{"formula": "zinc-blende BN", "case": "P at an interstitial site, with the pure elements as reservoirs", "xc": "rev-vdW-DF2 with HSE06 band edges", "remark": "a lower state may be missing; the guest may have taken a host atom's site; not checked against measurements", "ΔH_f (E_F = E_VBM + E_g/2) [eV]": 14.60, "preferred defect charge q with the electron chemical potential at mid-gap [e]": 1}
{"formula": "Hf2Ni3Si4", "sg": "Cmce", "case": "r2SCAN structure, axes a < c < b", "xc": "r2SCAN meta-GGA", "product of bulk resistivity and electron mean free path for current along a, with constant mean free path [×10⁻¹⁶ Ω m²]": 14.3, "b-axis ρ₀λ figure of merit in the constant-mean-free-path approximation [×10⁻¹⁶ Ω m²]": 37.6, "ρ₀λ product along c (constant mean free path approximation) [×10⁻¹⁶ Ω m²]": 19.3, "ρλ product (constant mean free path, from the direction-averaged conductivity) [×10⁻¹⁶ Ω m²]": 20.3}